Calculated properties

[HSE06+D3(BJ)] InGaSSe (R3m): electron effective mass = 0.17 m_e
[WC] CdRb2F2Br2 (I4/mmm): electron effective mass = 0.42 m_e
[r²SCAN] ZnCa2F6 (P-3m1): electron effective mass = 0.55 m_e
[LDA] MgAsO3 (R-3): electron effective mass = 0.73 m_e
[GGA-PBEsol] TaBiCaBaO6 (R3) (remark: doubtful): electron effective mass = 1.00 m_e
[AM05] Al4GaAs5 (Cm) (remark: doubtful): electron effective mass = 0.33 m_e
[HSE06] NbSc2NaO6 (R3): electron effective mass = 2.41 m_e
[MGGAC] LiAgAl2Te4 (I-4): electron effective mass = 0.44 m_e
[LDA] InTl7S4 (P3m1) (remark: doubtful: the gap is so narrow that the bands may be inverted): electron effective mass = 0.23 m_e
[MS-B86bl] Ba2PbF6 (Immm): electron effective mass = 1.03 m_e
[SCAN+rVV10] In2LaSbTe6 (Pm): electron effective mass = 0.24 m_e
[rMGGAC] Li3NaSe2 (P-4m2) (remark: doubtful): electron effective mass = 0.43 m_e
[GGA-PBEsol] In3Ir3Zr2HfMg3 (Imm2) (remark: doubtful): electron effective mass = 1.07 m_e
[MS1] LaAlPAs (R3m) (remark: doubtful): electron effective mass = 0.99 m_e
[r²SCAN] LiCsTeBrCl5 (P1): electron effective mass = 2.09 m_e
[GGA-PBEsol] Ag4Cl3Br (I-42m): electron effective mass = 0.24 m_e
[rVV10] CaMgPCl (R-3m): electron effective mass = 0.45 m_e
[r²SCAN] ZnCd2F6 (P-3m1): electron effective mass = 0.37 m_e
[GGA-PBEsol] HfAg2BaSe4 (I222) (remark: doubtful): electron effective mass = 0.60 m_e
[mTASK] Ga4AlAs5 (I-4): electron effective mass = 0.10 m_e
[HISS] Cu4LiNaK2Se4 (C2/m): electron effective mass = 0.19 m_e
[rVV10] Sr4Te2Br3Cl (Cm) (remark: doubtful): electron effective mass = 0.49 m_e
[r²SCAN] CuLaBaSe3 (Cmcm): electron effective mass = 0.64 m_e
[r2SCAN+D4] Bi2Sr2O7 (Imma): electron effective mass = 0.30 m_e